{"formula": "HfO2 (polar orthorhombic Pca2₁) doped with Lu on 6.25% of the cation sublattice and charge-balanced by vacancies on 1.56% of O sites", "case": "(001) film, +2% biaxial strain, Hf30Lu2O63 SQS cell, single domain, axis 1 = long axis, axis 3 ∥ P (fluorite reference)", "xc": "r²SCAN", "remark": "not checked against measurements", "e33 [C/m2]": -1.92, "e31 [C/m2]": -3.26, "e32 [C/m2]": -1.81, "e15 [C/m2]": -0.64, "e24 [C/m2]": 0.35}
{"formula": "Zn0.67Mg0.33O (wurtzite), Sc content 8.33% of cation sites, compensating cation vacancies 4.17% of cation sites", "case": "unstressed single-domain crystal, disorder represented by a single Zn26Mg16Sc4O48 quasirandom cell", "xc": "HSE06", "remark": "not checked against measurements; functionals disagree widely", "e33 [C/m2]": 1.92}
{"formula": "wz-AlN containing Mg and Hf at overall cation-site fractions of 25% and 25%, with the dopants arranged in unbroken columns along [0001]", "case": "Al24Mg12Hf12N48 supercell, zero stress, monodomain", "xc": "r²SCAN+rVV10", "remark": "not checked against measurements", "e33 [C/m2]": 3.01, "e31 [C/m2]": -0.84, "e15 [C/m2]": -0.20, "effective piezoelectric stress coefficient e31,f of a clamped film [C/m2]": -2.68}
{"formula": "polar orthorhombic (Pca21) HfO2 with Sr on 6.25% of the cation sites and W on 6.25% of the cation sites", "case": "zero external stress, one Hf28Sr2W2O64 SQS supercell, one domain, index 1 for the long axis and 3 for the polar axis, pointing along P relative to fluorite", "xc": "r²SCAN", "remark": "not checked against measurements", "e33 [C/m2]": -1.58, "e31 [C/m2]": -2.67, "e32 [C/m2]": -1.68, "e15 [C/m2]": -0.37, "e24 [C/m2]": 0.61}
{"formula": "wurtzite Zn0.67Mg0.33O with In on 4.17% of the cation sites and compensating vacancies on 2.08% of the cation sites", "case": "stress-free, one quasi-random Zn29Mg16In2O48 cell, single domain", "xc": "PBEsol", "remark": "not checked against measurements; functionals disagree widely", "e33 [C/m2]": 1.81}
{"formula": "wurtzite GaN with Ca on 8.33% of the cation sites and Si on 8.33% of the cation sites", "case": "(0001) film at 0% biaxial strain, one quasi-random Ga40Ca4Si4N48 cell, single domain", "xc": "LDA", "remark": "not checked against measurements", "e33 [C/m2]": 0.84, "e31 [C/m2]": -0.43, "e15 [C/m2]": -0.36, "effective piezoelectric stress coefficient e31,f of a clamped film [C/m2]": -0.69}
{"formula": "ZrO2 (polar orthorhombic Pca2₁) doped with Eu on 6.25% of the cation sublattice and charge-balanced by vacancies on 1.56% of O sites", "case": "zero external stress, one Zr30Eu2O63 SQS supercell, one domain, index 1 for the long axis and 3 for the polar axis, pointing along P relative to fluorite", "xc": "HSE06", "remark": "not checked against measurements", "e33 [C/m2]": -0.83, "e31 [C/m2]": -1.04, "e32 [C/m2]": -1.45, "e15 [C/m2]": -0.09, "e24 [C/m2]": 0.78}
{"formula": "HfO2 (polar orthorhombic, Pca2_1) with Ca on 3.12% of cation sites and O-site vacancies of which 1.56% of O sites are compensating and 1.56% uncompensated", "case": "zero external stress, one Hf31CaO62 SQS supercell, one domain, index 1 for the long axis and 3 for the polar axis, pointing along P relative to fluorite", "xc": "LDA", "remark": "not checked against measurements", "e33 [C/m2]": -1.47, "e31 [C/m2]": -0.96, "e32 [C/m2]": -1.28, "e15 [C/m2]": -0.10, "e24 [C/m2]": 0.71}
{"formula": "Pca2_1 ZrO2:(La,Sc) with 3.12% La and 3.12% Sc on the cation sublattice and 1.56% charge-compensating V_O on the O sublattice", "case": "zero external stress, one Zr30LaScO63 SQS supercell, one domain, index 1 for the long axis and 3 for the polar axis, pointing along P relative to fluorite", "xc": "PBEsol", "remark": "not checked against measurements", "e33 [C/m2]": -1.54, "e31 [C/m2]": -1.39, "e32 [C/m2]": -1.89, "e15 [C/m2]": -0.24, "e24 [C/m2]": 0.70}
{"formula": "polar orthorhombic (Pca21) ZrO2 with Ge on 6.25% of the cation sites and Ti on 6.25% of the cation sites", "case": "zero external stress, one Zr28Ge2Ti2O64 SQS supercell, one domain, index 1 for the long axis and 3 for the polar axis, pointing along P relative to fluorite", "xc": "r²SCAN+rVV10", "remark": "not checked against measurements; the polar phase is strongly distorted", "e33 [C/m2]": -2.23, "e31 [C/m2]": -1.67, "e32 [C/m2]": -1.85, "e15 [C/m2]": -0.27, "e24 [C/m2]": 1.08}
{"formula": "wurtzite ZnO with In on 8.33% of the cation sites and compensating vacancies on 4.17% of the cation sites", "case": "stress-free, one quasi-random Zn42In4O48 cell, single domain", "xc": "r²SCAN+rVV10", "remark": "not checked against measurements", "e33 [C/m2]": 1.91, "e31 [C/m2]": -0.56, "e15 [C/m2]": -0.46, "effective piezoelectric stress coefficient e31,f of a clamped film [C/m2]": -1.73}